Q: What does HSE06 give for Al2InGa2As5 (space group Cm, no. 8) ((010) in-plane biaxial strain of +2.4%, no out-of-plane cell relaxation)?
A: The lowest optical phonon frequency at Γ (imaginary shown as negative) is 59.56 cm-1.

Task: estimate the r2SCAN result for GeTiO4 (space group Cmmm, no. 65) (lattice fixed to that of GeSiO4).
Answer: lowest optical phonon frequency at Γ (imaginary shown as negative) -129.6 cm-1

Q: What does PET-OMat-S (machine-learned potential) give for B2 rhodium aluminide (space group Pm-3m, no. 221) (+2% (111) biaxial strain)?
A: The lowest optical phonon frequency at Γ (imaginary shown as negative) is 239.1 cm-1.

Q: What does RS-DDH give for wurtzite magnesium selenide (+2% (0001) biaxial strain)?
A: The calculated smallest valence-to-conduction band gap at the same k-point is 3.996 eV.
As measured, unstrained MgSe (zincblende, F-43m) has a band gap of 4.0 eV.

Q: What does HSE06 give for AuBiAs (space group P3m1, no. 156)?
A: The density of electronic states g(E) within roughly 0.2 eV on either side of the Fermi level is 0.453 states/eV per atom and the avg. Fermi velocity v_F is 9.195 10⁵ m/s.

Task: estimate the r2SCAN result for FePdPt2 (space group P4/mmm, no. 123) (uniaxial strain ε = +1.5% along [110]) (remark: without LO-TO splitting).
Answer: maximum zone-center phonon frequency (no LO-TO splitting) 215 cm-1

Task: estimate the r2SCAN result for In7PAs4Sb2 (space group R3m) (remark: without LO-TO splitting).
Answer: maximum zone-center phonon frequency (no LO-TO splitting) 306 cm-1

Task: estimate the Stillinger-Weber (force field) result for Hg4S2SeTe (space group R3m).
Answer: shear modulus (VRH average) 17.91 GPa, aggregate Young's modulus Y (VRH) 48.42 GPa, c11 77.50 GPa, c12 42.12 GPa, c13 41.10 GPa and c33 88.03 GPa